Relaxed structures from a DFT study of these cases:
- a 2-atom Sn cluster on monolayer 1T-PtSe2
- a single Sn adatom on monolayer 1T-PtSe2
- a 3-atom Sn cluster on monolayer 1T-PtSe2
- a 4-atom Sn cluster on monolayer 1T-PtSe2
- a 5-atom Sn cluster on monolayer 1T-PtSe2
- a 6-atom Sn cluster on monolayer 1T-PtSe2

They can include metastable forms and reference structures, such as a clean host or a free molecule. Learned potentials proposed many of the starting structures, and made any amorphous part.

A slab (Pt16Se32Sn3), relaxed in r2SCAN+rVV10:
51
Lattice="14.7368 0 0 7.3684 12.7624 0 0 0 21.2" pbc="T T F"
Se 7.402 8.466 1.944
Se 11.034 8.489 1.946
Se 3.68 2.134 2.003
Se 7.35 2.111 1.999
Se 11.069 2.11 1.991
Se 14.744 2.133 1.998
Se 5.515 5.318 2.015
Se 12.904 5.322 2
Se 16.581 5.324 2.018
Se 9.202 5.366 1.956
Se 14.763 8.526 2.034
Se 18.398 8.524 2.039
Se 9.209 11.699 1.97
Se 12.896 11.689 2.004
Se 16.578 11.707 2.045
Se 20.258 11.687 2.003
Pt 11.079 0.009 3.348
Pt 1.843 3.194 3.335
Pt 5.521 3.191 3.336
Pt 9.211 3.188 3.282
Pt 12.901 3.193 3.324
Pt 7.369 6.382 3.32
Pt 11.049 6.389 3.301
Pt 14.739 6.388 3.34
Pt 18.418 6.388 3.349
Pt 5.554 9.557 3.298
Pt 9.212 9.563 3.283
Pt 12.873 9.561 3.303
Pt 7.374 12.759 3.31
Pt 11.045 12.758 3.312
Pt 7.339 0.005 3.35
Pt 16.579 9.588 3.392
Se 1.842 1.055 4.64
Se 7.393 4.239 4.64
Se 11.029 4.245 4.622
Se 12.879 7.446 4.642
Se 9.214 7.454 4.627
Se 7.385 10.621 4.619
Se 11.035 10.623 4.624
Se 9.214 1.046 4.683
Se 5.498 1.064 4.662
Se 12.921 1.07 4.656
Se 3.684 4.256 4.665
Se 14.735 4.257 4.657
Se 5.543 7.449 4.651
Se 16.576 7.445 4.686
Se 14.704 10.652 4.697
Se 18.447 10.659 4.706
Sn 16.622 11.861 6.831
Sn 9.303 2.265 7.194
Sn 9.264 0.357 9.252

A slab (Pt16Se32Sn3), relaxed in r2SCAN+rVV10:
51
Lattice="14.7368 0 0 7.3684 12.7624 0 0 0 21.2" pbc="T T F"
Se 16.516 11.664 1.942
Se 20.328 11.664 1.949
Se 3.684 2.13 2.033
Se 7.357 2.134 2.009
Se 14.746 2.133 2.015
Se 11.055 2.201 1.95
Se 5.524 5.316 2.031
Se 9.209 5.336 2.004
Se 12.896 5.33 2.007
Se 16.582 5.315 2.031
Se 7.382 8.5 2.005
Se 11.052 8.507 1.985
Se 14.72 8.497 1.999
Se 18.423 8.495 2.007
Se 9.226 11.693 2.006
Se 12.878 11.692 2.003
Pt 11.053 0 3.19
Pt 9.21 3.216 3.322
Pt 12.894 3.215 3.33
Pt 7.37 6.383 3.347
Pt 11.053 6.393 3.327
Pt 14.735 6.382 3.345
Pt 5.548 9.56 3.323
Pt 9.221 9.566 3.326
Pt 12.884 9.565 3.324
Pt 16.557 9.559 3.315
Pt 7.39 12.75 3.326
Pt 14.716 12.75 3.32
Pt 11.053 12.761 3.348
Pt 1.842 3.191 3.358
Pt 5.526 3.191 3.357
Pt 3.684 6.381 3.356
Se 9.263 1.032 4.576
Se 12.84 1.028 4.586
Se 18.416 10.695 4.574
Se 1.839 1.058 4.679
Se 5.533 1.057 4.676
Se 3.685 4.255 4.686
Se 7.376 4.254 4.675
Se 11.05 4.259 4.661
Se 14.732 4.256 4.678
Se 9.217 7.449 4.663
Se 12.889 7.449 4.662
Se 5.529 7.452 4.675
Se 16.576 7.454 4.672
Se 7.372 10.632 4.66
Se 11.054 10.628 4.663
Se 14.734 10.632 4.653
Sn 12.545 0.811 7.224
Sn 9.546 0.871 7.215
Sn 18.363 11.008 7.213

A slab (Pt16Se32Sn3), relaxed in r2SCAN+rVV10:
51
Lattice="14.7368 0 0 7.3684 12.7624 0 0 0 21.2" pbc="T T F"
Se 14.721 8.524 1.899
Se 12.915 11.702 1.948
Se 3.668 2.135 2.021
Se 7.367 2.139 2.005
Se 11.058 2.124 2.034
Se 14.73 2.118 2.04
Se 5.529 5.316 2.011
Se 9.2 5.313 2.007
Se 12.899 5.322 1.978
Se 16.586 5.299 1.996
Se 7.355 8.518 2.025
Se 11.059 8.489 1.952
Se 18.441 8.509 1.997
Se 9.21 11.699 2.016
Se 16.581 11.696 1.979
Se 20.266 11.706 2.041
Pt 5.523 3.191 3.338
Pt 9.205 3.194 3.342
Pt 7.367 6.383 3.339
Pt 11.057 6.381 3.305
Pt 14.737 6.405 3.265
Pt 18.419 6.381 3.325
Pt 9.23 9.561 3.315
Pt 12.898 9.572 3.262
Pt 16.561 9.562 3.268
Pt 11.072 12.751 3.312
Pt 14.74 12.76 3.305
Pt 11.038 -0.001 3.354
Pt 12.887 3.202 3.352
Pt 16.571 3.196 3.361
Pt 20.254 9.573 3.362
Pt 7.383 12.752 3.36
Se 5.536 1.05 4.643
Se 9.227 7.441 4.646
Se 12.906 7.463 4.602
Se 16.559 7.456 4.613
Se 11.084 10.618 4.622
Se 14.729 10.62 4.603
Se 1.852 1.064 4.695
Se 9.194 1.06 4.661
Se 3.684 4.263 4.666
Se 7.363 4.256 4.664
Se 11.048 4.272 4.661
Se 14.714 4.289 4.661
Se 5.518 7.439 4.668
Se 7.373 10.625 4.698
Se 18.379 10.634 4.661
Se 12.934 1.039 4.75
Sn 14.677 1.911 6.894
Sn 20.448 11.907 6.912
Sn 14.7 0.071 8.949

A slab (Pt16Se32Sn3), relaxed in r2SCAN+rVV10:
51
Lattice="14.7368 0 0 7.3684 12.7624 0 0 0 21.2" pbc="T T F"
Se 3.671 2.142 1.949
Se 5.526 5.299 1.898
Se 7.383 2.142 1.95
Se 11.063 2.12 2.007
Se 14.727 2.121 2.005
Se 9.21 5.321 1.978
Se 12.895 5.325 2.037
Se 16.58 5.321 1.977
Se 7.378 8.524 1.994
Se 11.063 8.506 2.043
Se 14.726 8.506 2.043
Se 18.41 8.524 1.994
Se 9.212 11.683 2.022
Se 12.895 11.697 2.02
Se 16.577 11.683 2.023
Se 20.262 11.703 2.01
Pt 3.685 0.024 3.313
Pt 7.368 0.024 3.315
Pt 1.843 3.194 3.304
Pt 5.527 3.193 3.261
Pt 9.21 3.195 3.306
Pt 12.895 3.184 3.344
Pt 3.702 6.37 3.264
Pt 7.35 6.371 3.264
Pt 5.526 9.57 3.323
Pt 7.369 12.76 3.338
Pt 18.42 12.76 3.339
Pt 11.045 6.37 3.355
Pt 14.745 6.369 3.355
Pt 9.206 9.563 3.359
Pt 12.894 9.588 3.364
Pt 16.583 9.562 3.359
Se 1.848 1.08 4.644
Se 5.526 1.101 4.623
Se 9.205 1.08 4.646
Se 3.704 4.256 4.6
Se 7.349 4.256 4.601
Se 5.526 7.422 4.611
Se 12.895 1.057 4.665
Se 11.041 4.242 4.663
Se 14.75 4.241 4.662
Se 9.187 7.409 4.66
Se 16.602 7.408 4.661
Se 7.359 10.631 4.665
Se 11.044 10.644 4.697
Se 14.744 10.643 4.697
Se 18.429 10.63 4.667
Se 12.895 7.483 4.758
Sn 11.286 8.597 6.905
Sn 14.504 8.604 6.908
Sn 12.89 9.754 8.834

A slab (Pt16Se32Sn3), relaxed in PBEsol:
51
Lattice="14.8016 0 0 7.4008 12.8186 0 0 0 21.2933" pbc="T T F"
Se 14.815 2.143 2.042
Se 11.097 2.213 1.979
Se 12.949 5.365 2.043
Se 11.103 8.548 2.038
Se 9.27 11.736 2.046
Se 16.58 11.708 1.996
Se 20.417 11.707 1.983
Se 3.702 2.138 2.073
Se 7.39 2.139 2.057
Se 5.55 5.341 2.076
Se 16.654 5.342 2.072
Se 9.251 5.361 2.05
Se 7.415 8.538 2.054
Se 14.789 8.541 2.057
Se 18.5 8.537 2.061
Se 12.941 11.741 2.057
Pt 11.1 -0.001 3.19
Pt 9.252 3.227 3.335
Pt 12.951 3.228 3.323
Pt 11.101 6.422 3.345
Pt 5.571 9.604 3.342
Pt 9.261 9.608 3.348
Pt 16.631 9.602 3.35
Pt 7.422 12.806 3.326
Pt 14.781 12.806 3.348
Pt 1.85 3.205 3.365
Pt 5.55 3.205 3.37
Pt 3.7 6.409 3.37
Pt 7.403 6.411 3.365
Pt 14.799 6.41 3.36
Pt 12.942 9.608 3.351
Pt 11.101 12.815 3.361
Se 12.896 1.038 4.543
Se 9.315 1.038 4.564
Se 11.105 4.269 4.64
Se 7.4 10.688 4.645
Se 18.506 10.756 4.57
Se 1.842 1.063 4.653
Se 5.55 1.065 4.662
Se 3.699 4.272 4.667
Se 7.409 4.27 4.66
Se 14.791 4.267 4.652
Se 5.552 7.483 4.663
Se 9.256 7.48 4.655
Se 12.946 7.478 4.654
Se 16.648 7.477 4.662
Se 11.1 10.677 4.654
Se 14.801 10.682 4.656
Sn 9.666 0.917 7.199
Sn 12.646 0.908 7.176
Sn 18.549 11.146 7.206

A slab (Pt16Se32Sn3), relaxed in rev-vdW-DF2:
51
Lattice="14.8747 0 0 7.4374 12.8819 0 0 0 21.3984" pbc="T T F"
Se 7.425 2.154 2.039
Se 11.157 2.223 1.976
Se 14.887 2.155 2.042
Se 9.297 5.389 2.032
Se 13.015 5.386 2.035
Se 7.455 8.579 2.033
Se 11.156 8.588 2.014
Se 14.854 8.575 2.032
Se 18.595 8.574 2.038
Se 9.315 11.797 2.032
Se 12.999 11.798 2.034
Se 16.668 11.771 1.972
Se 20.518 11.77 1.975
Se 3.718 2.149 2.063
Se 5.576 5.366 2.061
Se 16.735 5.366 2.063
Pt 11.156 0 3.217
Pt 16.712 9.648 3.349
Pt 1.86 3.221 3.391
Pt 5.577 3.221 3.388
Pt 9.296 3.248 3.351
Pt 13.015 3.247 3.355
Pt 3.719 6.44 3.388
Pt 7.44 6.442 3.378
Pt 14.871 6.441 3.38
Pt 11.156 6.455 3.361
Pt 5.601 9.648 3.353
Pt 9.308 9.654 3.361
Pt 13.004 9.655 3.361
Pt 7.461 12.869 3.35
Pt 11.156 12.878 3.378
Pt 14.853 12.87 3.353
Se 9.352 1.044 4.607
Se 12.962 1.039 4.609
Se 18.59 10.797 4.605
Se 1.855 1.066 4.709
Se 5.581 1.068 4.707
Se 3.72 4.295 4.722
Se 7.444 4.294 4.708
Se 11.155 4.297 4.692
Se 14.868 4.293 4.712
Se 5.581 7.52 4.708
Se 9.302 7.518 4.7
Se 13.009 7.518 4.701
Se 16.731 7.522 4.706
Se 7.44 10.735 4.692
Se 11.156 10.729 4.7
Se 14.875 10.733 4.69
Sn 12.676 0.833 7.28
Sn 9.642 0.89 7.276
Sn 18.546 11.118 7.274

A slab (Pt16Se32Sn3), relaxed in PBEsol:
51
Lattice="14.8016 0 0 7.4008 12.8186 0 0 0 21.2933" pbc="T T F"
Se 7.397 2.145 2.045
Se 9.242 5.34 2.045
Se 12.961 5.348 2.029
Se 16.655 5.326 2.05
Se 11.109 8.53 2
Se 18.517 8.549 2.049
Se 14.792 8.553 1.96
Se 16.651 11.74 2.028
Se 12.97 11.752 1.999
Se 3.682 2.142 2.067
Se 11.106 2.134 2.067
Se 14.795 2.135 2.071
Se 5.55 5.341 2.053
Se 7.387 8.559 2.067
Se 9.26 11.745 2.055
Se 20.35 11.755 2.071
Pt 5.547 3.205 3.348
Pt 9.245 3.208 3.348
Pt 7.399 6.412 3.348
Pt 11.105 6.41 3.322
Pt 14.802 6.429 3.299
Pt 18.5 6.41 3.344
Pt 9.27 9.604 3.332
Pt 12.956 9.612 3.286
Pt 16.636 9.604 3.299
Pt 11.12 12.807 3.331
Pt 14.803 12.815 3.321
Pt 11.088 0.002 3.359
Pt 12.942 3.215 3.36
Pt 16.643 3.209 3.377
Pt 20.344 9.619 3.376
Pt 7.416 12.809 3.354
Se 5.561 1.058 4.629
Se 9.235 1.066 4.638
Se 3.701 4.28 4.649
Se 7.396 4.276 4.641
Se 11.095 4.287 4.638
Se 5.545 7.473 4.649
Se 9.265 7.473 4.63
Se 12.959 7.492 4.598
Se 16.637 7.486 4.614
Se 11.132 10.665 4.611
Se 14.793 10.669 4.598
Se 12.994 1.043 4.712
Se 1.849 1.065 4.675
Se 14.775 4.288 4.658
Se 7.402 10.684 4.676
Se 18.476 10.697 4.657
Sn 14.744 1.895 6.854
Sn 20.532 11.943 6.862
Sn 14.745 0.049 8.91

A slab (Pt16Se32Sn3), relaxed in rev-vdW-DF2:
51
Lattice="14.8747 0 0 7.4374 12.8819 0 0 0 21.3984" pbc="T T F"
Se 14.858 8.598 1.934
Se 7.435 2.157 2.036
Se 5.579 5.366 2.042
Se 9.287 5.364 2.035
Se 13.022 5.375 2.007
Se 16.741 5.353 2.028
Se 11.164 8.571 1.983
Se 18.61 8.589 2.027
Se 9.303 11.805 2.045
Se 13.035 11.811 1.984
Se 16.73 11.8 2.007
Se 11.16 2.145 2.056
Se 14.868 2.143 2.061
Se 3.704 2.152 2.054
Se 7.426 8.598 2.052
Se 20.454 11.816 2.06
Pt 11.16 6.441 3.338
Pt 14.875 6.464 3.303
Pt 9.318 9.65 3.348
Pt 16.715 9.65 3.302
Pt 13.018 9.66 3.301
Pt 11.177 12.869 3.348
Pt 14.877 12.878 3.339
Pt 11.141 0 3.376
Pt 5.576 3.221 3.37
Pt 9.291 3.223 3.372
Pt 13.007 3.233 3.376
Pt 16.727 3.226 3.391
Pt 7.436 6.443 3.369
Pt 18.592 6.442 3.359
Pt 20.444 9.665 3.389
Pt 7.45 12.874 3.382
Se 13.026 7.529 4.641
Se 14.868 10.718 4.642
Se 1.862 1.071 4.726
Se 5.589 1.062 4.682
Se 9.282 1.068 4.69
Se 3.718 4.302 4.7
Se 7.433 4.297 4.697
Se 11.153 4.309 4.69
Se 14.85 4.322 4.694
Se 5.571 7.511 4.699
Se 9.312 7.511 4.68
Se 16.716 7.525 4.653
Se 7.44 10.732 4.725
Se 11.187 10.717 4.661
Se 18.557 10.742 4.693
Se 13.053 1.051 4.773
Sn 14.819 1.924 6.957
Sn 20.61 11.983 6.961
Sn 7.462 12.873 8.979

A slab (Pt16Se32Sn4), relaxed in r2SCAN+rVV10:
52
Lattice="14.7368 0 0 7.3684 12.7624 0 0 0 21.2" pbc="T T F"
Se 11.049 8.552 1.924
Se 9.247 11.673 1.924
Se 12.891 11.697 1.942
Se 3.688 2.137 1.986
Se 7.379 2.141 2.011
Se 11.037 2.118 2.048
Se 14.744 2.142 2.007
Se 5.517 5.324 2.018
Se 9.199 5.293 2.012
Se 12.911 5.317 2.007
Se 16.576 5.316 2.035
Se 7.352 8.499 1.998
Se 14.747 8.507 1.986
Se 18.422 8.497 2.018
Se 16.596 11.701 2.011
Se 20.236 11.701 2.012
Pt 7.375 0.004 3.307
Pt 5.522 3.189 3.33
Pt 12.905 3.196 3.347
Pt 7.366 6.38 3.34
Pt 11.056 6.411 3.277
Pt 9.214 9.574 3.284
Pt 12.893 9.572 3.283
Pt 16.575 9.569 3.331
Pt 20.26 9.571 3.34
Pt 7.396 12.75 3.277
Pt 11.052 12.761 3.283
Pt 1.858 3.175 3.35
Pt 9.184 3.175 3.379
Pt 3.683 6.381 3.358
Pt 14.731 6.403 3.35
Pt 18.394 12.748 3.379
Se 1.851 1.03 4.639
Se 5.521 1.046 4.627
Se 9.228 7.46 4.629
Se 12.87 7.47 4.639
Se 7.39 10.643 4.629
Se 11.057 10.638 4.596
Se 14.719 10.64 4.627
Se 9.189 1.051 4.724
Se 12.93 1.051 4.654
Se 3.694 4.244 4.676
Se 14.725 4.247 4.679
Se 7.349 4.254 4.678
Se 11.059 4.292 4.653
Se 5.533 7.449 4.671
Se 16.575 7.458 4.676
Se 18.411 10.618 4.678
Sn 13.952 0.946 7.251
Sn 11.429 2.338 7.253
Sn 11.48 5.221 7.252
Sn 14.077 3.871 7.445

A slab (Pt16Se32Sn4), relaxed in r2SCAN+rVV10:
52
Lattice="14.7368 0 0 7.3684 12.7624 0 0 0 21.2" pbc="T T F"
Se 12.891 5.372 1.919
Se 11.098 8.478 1.919
Se 3.676 2.122 2.029
Se 7.359 2.13 2.013
Se 11.03 2.112 1.997
Se 14.754 2.088 2.031
Se 5.524 5.309 2.013
Se 9.191 5.306 1.991
Se 16.587 5.319 1.978
Se 7.344 8.496 1.998
Se 14.73 8.504 1.952
Se 18.438 8.516 2.012
Se 9.185 11.733 2.031
Se 12.901 11.705 1.978
Se 16.594 11.71 2.012
Se 20.288 11.713 2.073
Pt 5.521 3.188 3.347
Pt 9.204 3.191 3.336
Pt 12.888 3.22 3.273
Pt 16.572 3.198 3.342
Pt 7.365 6.376 3.336
Pt 11.052 6.381 3.283
Pt 14.735 6.384 3.284
Pt 18.418 6.381 3.327
Pt 9.232 9.552 3.274
Pt 12.896 9.569 3.284
Pt 16.576 9.57 3.317
Pt 11.056 12.753 3.342
Pt 14.735 12.759 3.327
Pt 0.019 0.011 3.436
Pt 11.038 0.003 3.365
Pt 5.522 9.558 3.365
Se 11.064 4.274 4.625
Se 14.71 4.278 4.623
Se 9.233 7.444 4.625
Se 12.893 7.444 4.599
Se 16.561 7.441 4.633
Se 11.06 10.6 4.623
Se 14.725 10.622 4.633
Se 5.531 1.05 4.66
Se 1.883 1.087 4.737
Se 9.191 1.068 4.679
Se 12.853 1.142 4.654
Se 3.675 4.265 4.66
Se 7.371 4.255 4.666
Se 5.521 7.425 4.679
Se 7.415 10.561 4.654
Se 18.422 10.636 4.698
Sn 0.105 0.065 7.409
Sn 12.269 1.4 7.358
Sn 7.343 9.932 7.361
Sn 19.544 11.288 7.473

A slab (Pt16Se32Sn4), relaxed in r2SCAN+rVV10:
52
Lattice="14.7368 0 0 7.3684 12.7624 0 0 0 21.2" pbc="T T F"
Se 18.408 8.528 1.939
Se 16.636 11.653 1.909
Se 20.229 11.676 1.916
Se 7.35 2.149 2.004
Se 11.054 2.143 1.989
Se 3.687 2.151 2.043
Se 14.748 2.151 2.006
Se 5.537 5.31 2.005
Se 9.223 5.326 2.016
Se 12.885 5.322 2.022
Se 16.569 5.303 2.017
Se 7.39 8.506 1.994
Se 11.05 8.516 2.047
Se 14.716 8.499 2.005
Se 9.223 11.686 2.009
Se 12.888 11.687 2.013
Pt 9.211 3.193 3.33
Pt 12.893 3.191 3.338
Pt 3.688 6.362 3.305
Pt 7.373 6.39 3.331
Pt 14.732 6.385 3.342
Pt 16.575 9.572 3.294
Pt 20.257 9.571 3.274
Pt 14.772 12.738 3.267
Pt 22.075 12.742 3.273
Pt 11.057 12.76 3.346
Pt 18.424 12.752 3.272
Pt 5.527 3.231 3.373
Pt 16.577 3.22 3.375
Pt 11.054 6.383 3.36
Pt 9.188 9.571 3.366
Pt 12.914 9.569 3.365
Se 1.799 1.039 4.637
Se 9.218 1.037 4.614
Se 12.887 1.038 4.622
Se 5.51 7.456 4.622
Se 16.596 7.451 4.636
Se 7.323 10.641 4.641
Se 14.772 10.643 4.647
Se 18.423 10.629 4.594
Se 5.56 1.058 4.658
Se 11.05 4.246 4.669
Se 3.683 4.259 4.735
Se 7.382 4.272 4.67
Se 14.725 4.266 4.68
Se 9.201 7.441 4.684
Se 12.905 7.441 4.689
Se 11.052 10.668 4.686
Sn 6.205 0.225 7.237
Sn 3.779 1.764 7.156
Sn 1.269 0.362 7.254
Sn 11.068 11.448 7.425

A slab (Pt16Se32Sn4), relaxed in r2SCAN+rVV10:
52
Lattice="14.7368 0 0 7.3684 12.7624 0 0 0 21.2" pbc="T T F"
Se 3.722 2.113 1.932
Se 14.744 8.548 1.933
Se 12.896 11.7 1.88
Se 7.369 2.137 1.961
Se 11.057 2.129 2.048
Se 14.732 2.128 2.043
Se 5.528 5.331 2.012
Se 12.893 5.313 2.043
Se 16.559 5.306 2.035
Se 7.355 8.501 2.027
Se 11.027 8.532 1.959
Se 18.433 8.503 2.012
Se 9.218 11.665 1.96
Se 16.589 11.695 1.961
Se 9.224 5.309 2.051
Se 20.262 11.715 2.051
Pt 12.892 9.583 3.247
Pt 11.061 12.754 3.247
Pt 14.724 12.755 3.241
Pt 1.878 3.157 3.327
Pt 5.53 3.185 3.3
Pt 11.058 6.415 3.347
Pt 14.726 6.429 3.327
Pt 18.418 6.379 3.342
Pt 9.208 9.57 3.327
Pt 16.576 9.578 3.301
Pt 7.4 12.75 3.348
Pt 9.188 3.168 3.357
Pt 12.898 3.193 3.368
Pt 7.367 6.379 3.357
Pt 20.261 9.571 3.357
Pt 18.391 12.754 3.357
Se 1.891 1.031 4.648
Se 5.525 1.037 4.583
Se 3.698 4.233 4.643
Se 12.891 7.503 4.648
Se 16.568 7.467 4.643
Se 11.076 10.649 4.597
Se 14.713 10.647 4.583
Se 9.155 1.031 4.653
Se 12.891 1.083 4.745
Se 7.351 4.237 4.665
Se 11.067 4.242 4.745
Se 14.737 4.254 4.737
Se 5.52 7.441 4.675
Se 9.214 7.461 4.672
Se 7.384 10.63 4.672
Se 18.398 10.629 4.665
Sn 11.248 2.239 6.906
Sn 14.524 2.265 6.925
Sn 12.913 5.06 6.922
Sn 12.848 3.161 9.125

A slab (Pt16Se32Sn4), relaxed in r2SCAN+rVV10:
52
Lattice="14.7368 0 0 7.3684 12.7624 0 0 0 21.2" pbc="T T F"
Se 14.713 8.55 1.945
Se 3.681 2.124 2.017
Se 7.372 2.134 2.013
Se 11.041 2.146 1.993
Se 14.742 2.146 1.983
Se 5.532 5.315 2.019
Se 9.205 5.312 2.021
Se 12.899 5.334 2.002
Se 16.575 5.317 2.004
Se 7.374 8.503 2.016
Se 11.046 8.513 2.01
Se 18.418 8.501 1.995
Se 9.253 11.67 1.989
Se 12.907 11.677 1.978
Se 16.571 11.682 1.982
Se 20.255 11.688 1.968
Pt 0.009 0 3.286
Pt 11.042 0.001 3.299
Pt 5.526 3.187 3.344
Pt 12.887 3.207 3.321
Pt 16.575 3.198 3.336
Pt 11.054 6.381 3.333
Pt 14.738 6.408 3.303
Pt 18.418 6.38 3.331
Pt 12.895 9.57 3.328
Pt 16.565 9.562 3.305
Pt 20.25 9.569 3.32
Pt 11.078 12.749 3.333
Pt 14.74 12.754 3.312
Pt 9.209 3.191 3.351
Pt 7.37 6.381 3.35
Pt 9.227 9.558 3.352
Se 12.912 1.052 4.6
Se 16.572 7.45 4.646
Se 14.741 10.631 4.642
Se 18.417 10.649 4.645
Se 7.336 10.659 4.641
Se 9.216 1.046 4.652
Se 1.82 1.067 4.656
Se 5.544 1.052 4.658
Se 3.679 4.255 4.668
Se 7.365 4.251 4.676
Se 11.062 4.256 4.67
Se 14.725 4.259 4.669
Se 9.218 7.434 4.681
Se 12.902 7.449 4.651
Se 5.519 7.451 4.665
Se 11.068 10.628 4.669
Sn 15.265 2.04 7.038
Sn 20.849 10.846 7.219
Sn 12.281 0.991 7.25
Sn 14.57 0.087 8.893

A slab (Pt16Se32Sn4, net moment 1 μB), relaxed in r2SCAN+rVV10:
52
Lattice="14.7368 0 0 7.3684 12.7624 0 0 0 21.2" pbc="T T F"
Se 11.058 8.554 1.934
Se 9.253 11.681 1.934
Se 3.693 2.133 1.996
Se 7.358 2.12 2.013
Se 11.047 2.124 2.034
Se 14.751 2.127 1.983
Se 5.515 5.319 2.022
Se 9.197 5.297 2.006
Se 12.902 5.33 1.983
Se 16.573 5.314 2.033
Se 7.356 8.501 1.996
Se 14.747 8.513 1.996
Se 18.417 8.498 2.022
Se 12.913 11.71 1.952
Se 16.567 11.693 2.013
Se 20.238 11.698 2.006
Pt 7.368 0 3.335
Pt 1.854 3.172 3.348
Pt 5.524 3.188 3.341
Pt 12.915 3.202 3.32
Pt 7.364 6.38 3.336
Pt 11.05 6.415 3.275
Pt 14.727 6.401 3.348
Pt 5.523 9.568 3.336
Pt 9.216 9.575 3.288
Pt 12.895 9.583 3.295
Pt 16.575 9.571 3.341
Pt 7.396 12.744 3.275
Pt 11.063 12.757 3.295
Pt 9.181 3.179 3.364
Pt 18.416 6.378 3.358
Pt 18.397 12.743 3.364
Se 1.843 1.033 4.641
Se 12.938 1.062 4.642
Se 11.073 4.293 4.642
Se 9.223 7.456 4.628
Se 12.869 7.461 4.641
Se 7.385 10.641 4.628
Se 11.056 10.637 4.61
Se 5.519 1.051 4.653
Se 9.206 1.061 4.714
Se 3.689 4.243 4.678
Se 14.716 4.242 4.655
Se 7.352 4.257 4.676
Se 5.53 7.447 4.669
Se 16.572 7.455 4.678
Se 14.722 10.635 4.653
Se 18.415 10.619 4.676
Sn 13.96 0.945 7.242
Sn 11.481 5.23 7.243
Sn 11.418 2.334 7.266
Sn 14.113 3.893 7.384

A slab (Pt16Se32Sn4, net moment 1 μB), relaxed in r2SCAN+rVV10:
52
Lattice="14.7368 0 0 7.3684 12.7624 0 0 0 21.2" pbc="T T F"
Se 16.619 11.67 1.932
Se 20.227 11.671 1.932
Se 3.687 2.135 2.035
Se 7.357 2.149 2.007
Se 11.053 2.143 1.995
Se 14.749 2.149 2.005
Se 5.526 5.332 2.012
Se 9.217 5.327 2.021
Se 12.888 5.326 2.022
Se 16.579 5.326 2.016
Se 7.37 8.497 1.996
Se 11.052 8.515 2.035
Se 14.735 8.498 1.998
Se 18.423 8.488 1.952
Se 9.203 11.685 1.984
Se 12.899 11.687 1.987
Pt 9.213 3.195 3.335
Pt 12.894 3.195 3.336
Pt 3.684 6.381 3.334
Pt 7.367 6.384 3.342
Pt 14.738 6.385 3.342
Pt 9.188 9.572 3.349
Pt 12.917 9.57 3.35
Pt 16.589 9.566 3.293
Pt 20.254 9.566 3.292
Pt 11.053 12.74 3.322
Pt 14.764 12.749 3.275
Pt 22.072 12.746 3.274
Pt 18.422 12.756 3.286
Pt 5.534 3.224 3.364
Pt 16.577 3.22 3.366
Pt 11.053 6.386 3.358
Se 1.814 1.024 4.632
Se 9.214 1.046 4.626
Se 12.889 1.047 4.628
Se 7.338 10.648 4.64
Se 18.422 10.632 4.609
Se 14.764 10.651 4.641
Se 5.543 1.033 4.651
Se 11.053 4.25 4.669
Se 3.687 4.258 4.715
Se 7.381 4.268 4.677
Se 14.727 4.267 4.677
Se 9.199 7.446 4.679
Se 12.906 7.444 4.68
Se 5.518 7.458 4.652
Se 16.587 7.458 4.652
Se 11.055 10.66 4.658
Sn 6.219 0.168 7.226
Sn 3.773 1.729 7.246
Sn 1.27 0.275 7.252
Sn 11.08 11.377 7.383

A slab (Pt16Se32Sn4, net moment 1.5 μB), relaxed in r2SCAN+rVV10:
52
Lattice="14.7368 0 0 7.3684 12.7624 0 0 0 21.2" pbc="T T F"
Se 3.712 2.122 1.949
Se 14.746 8.534 1.95
Se 12.891 11.696 1.881
Se 7.347 2.125 1.952
Se 11.059 2.131 2.037
Se 14.733 2.13 2.039
Se 5.526 5.329 2.016
Se 9.227 5.308 2.043
Se 12.895 5.313 2.039
Se 16.56 5.306 2.046
Se 7.358 8.502 2.015
Se 11.043 8.528 1.953
Se 18.431 8.502 2.016
Se 9.223 11.681 1.954
Se 16.567 11.682 1.952
Se 20.263 11.718 2.044
Pt 14.719 12.752 3.248
Pt 1.872 3.164 3.342
Pt 5.527 3.185 3.309
Pt 9.183 3.166 3.342
Pt 3.682 6.38 3.349
Pt 7.369 6.38 3.349
Pt 11.06 6.419 3.343
Pt 14.728 6.42 3.342
Pt 5.526 9.573 3.349
Pt 9.214 9.574 3.311
Pt 12.894 9.591 3.252
Pt 16.574 9.575 3.309
Pt 7.405 12.75 3.343
Pt 11.068 12.752 3.252
Pt 18.386 12.751 3.342
Pt 12.896 3.191 3.363
Se 1.89 1.034 4.65
Se 5.527 1.038 4.596
Se 9.163 1.036 4.647
Se 12.893 7.501 4.65
Se 11.073 10.647 4.598
Se 14.715 10.648 4.597
Se 12.895 1.088 4.744
Se 3.7 4.237 4.658
Se 7.354 4.238 4.658
Se 11.074 4.242 4.744
Se 14.718 4.243 4.746
Se 5.526 7.444 4.672
Se 9.216 7.465 4.659
Se 16.573 7.467 4.658
Se 7.389 10.63 4.659
Se 18.399 10.63 4.659
Sn 11.215 2.22 6.912
Sn 14.539 2.237 6.932
Sn 12.894 5.089 6.932
Sn 12.847 3.161 9.074
